DFT results

With r2SCAN on HSE06 geometries, we obtain for the (Ga(Al) + v(Al)) complex in α-Al2O3 (charge -2, spin 1/2, about C1 symmetry, nucleus: O with 4 Al at 1.86 to 2.04 Å, 2.48 Å from the atom with the most spin) a quadrupole coupling eQVzz/h of ¹⁷O of -0.96 MHz and a net spin on the atom (in its Voronoi cell) of 0.136 electrons. With HISS, we obtain for (V_O + H) near the interface of β-Ga2O3(-201) with overlying amorphous Al2O3 (d_int = 1.4 Å (in a-Al2O3, from interface #1)) (remark: one site in one model; a lower structure may be missing; the passivant doesn't stay bonded at the defect; its depth differs with its charge; not checked against measurements) a binding energy (positive if bound) relative to a free H atom (Fermi level at the VBM of β-Ga2O3) of 6.88 eV and a binding energy (positive if bound) relative to a free H atom (Fermi level at mid-gap of β-Ga2O3) of 4.20 eV. With PBEsol on r2SCAN geometries, we obtain for the point defect Au(Ru) in RuSi in Pm-3m, cubic (remark: not checked against measurements; may not be converged with the cell's size) a solution energy (against bulk Au and bulk Ru) of 3.50 eV. With r2SCAN+rVV10, we obtain for the ligand transfer O* + BBr3 → O-BBr2* + Br*, which hands Br to a top Hf atom (originally bonded to 6 O) on HfO2(-111) (monoclinic phase, bare surface) (1.31 nm² supercell) a zero-point correction to the activation barrier (from the adsorbed state) of 0.00 eV. Calculations on a Br atom (bonded to Ti, and to Ti of the surface; Br-Ti 2.52 Å, Br-surface Ti 2.58 Å; one of 2 alike) of intact adsorbed TiBr4 on pristine (001) facet of C54-type TiSi2 (at a coverage of 0.64/nm²) with r2SCAN on r2SCAN+rVV10 geometries (remark: the thin slab distorts; the surface is metastable, as it has a lower form; partly dissociated, with a bond stretched by over 18%) yield a Bader charge of Br (ground state) of -0.63 e, a Bader charge of Br (with the core hole, counting its charge) of -0.04 e and an adsorbate's gain of Bader electrons with the core hole (which overstates the charge transfer) of 0.59. Calculations on the reaction Ru(cymene)(chd)* + O* → Ru(cyclo[CH2CHCHCHCHCH])(cymene)* + OH* on Ru(0001) precovered with 7.5 O per nm² (1.59 nm² cell, chd: 1,3-cyclohexadiene, cymene: p-cymene) with harmonic transition-state theory on optB88-vdW//rev-vdW-DF2 (remark: the same calculation in rev-vdW-DF2 missed its lab check on clean surfaces' barriers; includes a transfer of charge that depends on the cell, and is probably overstated; may be too fast, as any rise to the separated fragments isn't counted) yield a log10 of the forward rate constant in s⁻¹ (200 °C, per site at unit coverages) of 7.5, a log10 of the forward rate constant in s⁻¹ (300 °C, per site at unit coverages) of 8.3 and a log10 of the forward rate constant in s⁻¹ (400 °C, per site at unit coverages) of 8.9. With HSE06, we obtain for the Ti interstitial near the SiO2/Si(001) interface (model 2) (1.0 Å into the Si from interface 1, bonded to 3 O + 1 Si at charge +2, bonded to 3 O + 1 Si at charge -1) (remark: one site in one model) a net spin moment (charge state 0) of 0.00 μB, a length of the Ti atom's shortest bond, to O (charge state 0) of 1.778 Å and an intrinsic atomic orbital (IAO) charge of the Ti atom (charge state 0) of 1.25 e. With HSE06, we obtain for the (Hf(Y) + Si(Y)) complex in C-type Y2O3 (ground-state structure at each charge state q) (remark: the pair may not be bound; its two charges lie on unlike sites or axes; not checked against measurements) a transition level above the valence band top at a hydrostatic volume change of -1.5% (+2/0) of 4.424 eV, a transition level above the valence band top at a hydrostatic volume change of +1.5% (+2/0) of 4.298 eV, a transition level above the valence band top at -2% biaxial strain in the (001) plane in the most favourable orientation (+2/0) of 4.404 eV, a transition level above the valence band top at +2% biaxial strain in the (001) plane in the most favourable orientation (+2/0) of 4.212 eV, a transition level above the valence band top at -1% strain under uniaxial stress along [110] in the most favourable orientation (+2/0) of 4.339 eV and a transition level above the valence band top at +1% strain under uniaxial stress along [110] in the most favourable orientation (+2/0) of 4.319 eV. With r2SCAN+rVV10, we obtain for the band of the Si-O stretch of OH bonded to Si (mixed with the bend of OH bonded to Si; motion of the slab's own bonds; 8 modes per cell) at the reacting site before the step O-H* + SiPh(OMe)3 → O-SiPh(OMe)2* + MeOH on hydroxylated α-cristobalite SiO2(101) (single silanols, 4.9 OH/nm²) (1.6 nm² surface cell) (remark: not checked against measurements) an infrared intensity (per cell, field normal to the surface) of 620 km/mol. Calculations on an O atom (bonded to 1 In and 2 Ga; 3.10 Å from the defect) at an O vacancy holding two H (charge +2; as one H on metal and a hydroxyl; the missing O was bonded to 1 In, 2 Ga and 1 Zn; nearest metals Ga at 1.8 Å, Ga at 2.3 Å, In at 2.4 Å, Zn at 2.8 Å and Ga at 3.4 Å) in amorphous In-Ga-Zn oxide (In:Ga:Zn = 2:3:1) with HSE06 on r2SCAN geometries (remark: such values missed their lab check; a learned potential made the glass) yield a quadrupole coupling C_Q of ¹⁷O of 5.31 MHz. With RPBE, we obtain for a single W adatom on Rh(111) with a quarter monolayer of C (remark: not checked against measurements; the adatom is metastable, as it's lower once it enters or rearranges the surface; it may sink or react before it hops; the added element's arrangement is assumed) a hopping diffusion barrier in the easiest direction of 1.249 eV. With HSE06, we obtain for the (La(Zr) + W(Hf)) complex in HfZrO4 in Pc, monoclinic (polar orthorhombic phase, Hf and Zr in alternate (001) planes, charge -1, spin 1, about C1 symmetry, nucleus: O with 1 W at 2.06 Å, 1 Hf at 2.15 Å and 1 Zr at 2.17 Å, 2.06 Å from the atom with the most spin) a principal ¹⁷O hyperfine value (smallest in size) of 1.10 MHz, a principal ¹⁷O hyperfine value (middle in size) of -1.25 MHz, a principal ¹⁷O hyperfine value (largest in size) of 6.76 MHz and a core-polarization part of the isotropic ¹⁷O hyperfine coupling of 1.57 MHz.